Calculated properties

monoclinic Ag₂O₄SiZn in Pc, nitrogen replacing oxygen (N_O) / the study of a defect (r²SCAN, against HSE06's band edges) / defect's formation energy in mid-gap, under the growth that favours it: 4.62 eV
orthorhombic BC₂N in Pmm2, interstitial hydrogen (Hᵢ) / the study of a defect (r²SCAN+rVV10, against HSE06's band edges) / defect's formation energy in mid-gap, under the growth that favours it: 5.01 eV
normal spinel Al₂MgO₄, interstitial silver (Agᵢ) / the study of a defect (r²SCAN, against HSE06's band edges) / defect's formation energy in mid-gap, under the growth that favours it: 6.68 eV / mid-gap cost of interstitial Ag from its element: 6.68 eV
hexagonal Al₃As₄Ga in P6₃mc, germanium replacing arsenic (Ge_As) / the study of a defect (r²SCAN, against HSE06's band edges) / defect's formation energy in mid-gap, under the growth that favours it: 0.65 eV
tetragonal As₂Li₂MgZn in I4̄2d, interstitial hydrogen (Hᵢ) / the study of a defect (r²SCAN, against HSE06's band edges) / defect's formation energy in mid-gap, under the growth that favours it: 1.95 eV
Zn2Be8PoTe9 in Cm, interstitial H / the study of a defect (r²SCAN+rVV10, against HSE06's band edges) / defect's formation energy in mid-gap, under the growth that favours it: 1.33 eV
protoenstatite (MgO₃Si), nitrogen replacing oxygen (N_O) / the study of a defect (r²SCAN, against HSE06's band edges) / defect's formation energy in mid-gap, under the growth that favours it: 1.66 eV
rhombohedral F₆SSn₄ in R3, interstitial hydrogen (Hᵢ) / the study of a defect (r²SCAN+rVV10, against HSE06's band edges) / defect's formation energy in mid-gap, under the growth that favours it: 1.41 eV